Simulation summary

Q: What does HSE06 give for a neutral Mg-on-Co antisite in MgCoGeO4 (Imma) (28-atom cell) (remark: doubtful)?
A: The computed largest energy gap near the Fermi level is 3.312 eV.

Task: estimate the GGA-PBEsol result for As substituting for Se in CsPt₂Se₃ (R3̄m, #166) (1 out of 12).
Answer: computed largest energy gap near the Fermi level 0.409 eV and computed gap between the highest occupied and lowest unoccupied levels 0.000 eV

Q: What does GGA-PBEsol give for C substituting for N (site 3 of 5) in InN₅Sc₂Y₂ (R3m, #160) (1 out of 15)?
A: The computed largest energy gap near the Fermi level is 0.311 eV and the computed gap between the highest occupied and lowest unoccupied levels is 0.000 eV.

Q: What does GGA-PBEsol give for Ge2SeTe (Cm) (under -1% of biaxial strain in the (010) plane ({11-20} on the underlying hexagonal axes))?
A: The computed largest energy gap near the Fermi level is 0.292 eV and the computed gap between the highest occupied and lowest unoccupied levels is 0.292 eV.

Task: estimate the vdW-DF result for a neutral Ti-on-Mn antisite defect in pyrophanite (MnO₃Ti) (supercell of 40 atoms).
Answer: computed largest energy gap near the Fermi level 0.673 eV and computed gap between the highest occupied and lowest unoccupied levels 0.000 eV

Measurements on undoped AlLaO3 (amorphous) find a band gap of 5.6 eV.
Task: estimate the HSE06@PBE result for a neutral La-on-Al antisite defect in AlLaO₃ (I4/mcm, #140) (supercell of 40 atoms).
Answer: computed largest energy gap near the Fermi level 5.678 eV and computed gap between the highest occupied and lowest unoccupied levels 5.678 eV

Experimentally, undoped SiO2 (phase not stated) has a band gap of 9.0 eV (300 K).
Task: estimate the PBE0@PBE result for Sb substituting for Si in α-cristobalite SiO2 (P41212) (12.5% Sb).
Answer: computed largest energy gap near the Fermi level 3.252 eV, computed gap between the highest occupied and lowest unoccupied levels 2.679 eV, net magnetic moment of the simulation cell (spin only) 1 μ_B and highest spin magnetic moment among all atomic sites 0.197 μ_B

Q: What does vdW-DF-cx give for a neutral vacancy on the Pb sublattice (6-fold site) in O₉Pb₃Ti₂Zr (Pm, #6) (supercell of 30 atoms)?
A: The computed largest energy gap near the Fermi level is 1.471 eV and the computed gap between the highest occupied and lowest unoccupied levels is 0.528 eV.

Task: estimate the LDA result for Rb substituting for Cs in monoclinic CsHO₄S (1 out of 4).
Answer: computed largest energy gap near the Fermi level 5.456 eV and computed gap between the highest occupied and lowest unoccupied levels 5.456 eV

Q: What does WC give for Ti substituting for vanadium in O₅TaV (Pnma, #62) (1 out of 4) (remark: doubtful)?
A: The computed largest energy gap near the Fermi level is 2.218 eV.

Q: What does HSE06@PBE give for a neutral S-on-Sn antisite defect in S₄SnSr₂ (Ama2, #40) (supercell of 28 atoms)?
A: The computed largest energy gap near the Fermi level is 2.164 eV and the computed gap between the highest occupied and lowest unoccupied levels is 2.164 eV.

Q: What does GGA-PBE give for AlCs₃F₆ (Fm3̄m, #225)?
A: The computed largest energy gap near the Fermi level is 6.258 eV and the computed gap between the highest occupied and lowest unoccupied levels is 6.258 eV.